Computed values

* ThSiS in I4/mmm, wavelength: 633, thickness: 10: r2SCAN+rVV10 lowest plasma energy Ep over electric-field directions 1.05 eV, R(633 nm) 37 %, negative of the ratio of the real to the imaginary part of the permittivity at 633 nm 0.00, CIELAB L* 68, a* (+ red, − green) -1, b* 0.00
* NiTe in F-43m: r2SCAN+rVV10 lowest plasma energy Ep over electric-field directions 6.71 eV, solar absorption efficiency of a flat surface 26 %, negative of the ratio of the real to the imaginary part of the permittivity at 633 nm 0.97, R(633 nm) 65 %, light transmittance τv of a layer of thickness 10 nm under daylight illumination 50 %, 633 nm reflectivity contrast between light polarizations 0 points
* Na20Sr6P3 in P-3, wavelength: 633, thickness: 10: DFT-PBEsol lowest plasma energy Ep over electric-field directions 1.10 eV, plasma frequency anisotropy ωp,mid/ωp,max along the principal axes 1, R(633 nm) 69 %, negative of the ratio of the real to the imaginary part of the permittivity at 633 nm 2.13, CIELAB L* 80, a* (+ red, − green) 5
* YNiAl4Ge2 in R-3m, wavelength: 633, thickness: 10: DFT-r2SCAN lowest plasma energy Ep over electric-field directions 2.70 eV, R(633 nm) 48 %, negative of the ratio of the real to the imaginary part of the permittivity at 633 nm 0.00, CIELAB L* 77, a* (+ red, − green) -3, b* 2
* ScCl in R-3m: r2SCAN+rVV10 lowest plasma energy Ep over electric-field directions 0.27 eV, solar absorption efficiency of a flat surface 70 %, negative of the ratio of the real to the imaginary part of the permittivity at 633 nm 0.00, R(633 nm) 31 %
* AuGa5 in I4/mcm, wavelength: 633, thickness: 10: DFT-PBEsol lowest plasma energy Ep over electric-field directions 4.99 eV, R(633 nm) 79 %, negative of the ratio of the real to the imaginary part of the permittivity at 633 nm 0.84, CIELAB L* 92, a* (+ red, − green) -1, b* 0.00
* Be3Ti2N4 in P-6m2: r2SCAN+rVV10 lowest plasma energy Ep over electric-field directions 0.61 eV, solar absorption efficiency of a flat surface 58 %, negative of the ratio of the real to the imaginary part of the permittivity at 633 nm 0.00, R(633 nm) 43 %
* CaNiBN in P4/nmm: r2SCAN+rVV10 lowest plasma energy Ep over electric-field directions 0.89 eV